Computed values

formula & symmetry & system & theory & result \\
\hline
YMg5 & P21/m & (013) surface & r²SCAN & surface energy per unit area 0.86 J/m2 \\
(010) W2Ta2Sc3KO16 surface & P2/c & - & HSE06, as a correction to r2SCAN & ionisation energy calculated with HSE06 7.99 eV; depth of the HSE06 conduction band minimum below the vacuum level 3.04 eV \\
Li2CaO2 & P-3m1 & - & r²SCAN & magnetic moment 0.00 μB/atom \\
(102) RhRuGe3 surface & P-4c2 & - & r²SCAN & surface energy per unit area 0.82 J/m2 \\
Pd13S4 & P-42m & - & r²SCAN & atomic volume 17.3 Å³ per atom \\
BiSbSiO6 & P312 & - & r²SCAN & bulk modulus 170 GPa \\
(311) GdLiK2H6 surface & Fm-3m & - & r2SCAN+rVV10 & surface energy per unit area 0.46 J/m2 \\
V2HfO6 & C2/m & - & r2SCAN+U+rVV10 & magnetic moment 0.00 μB/atom \\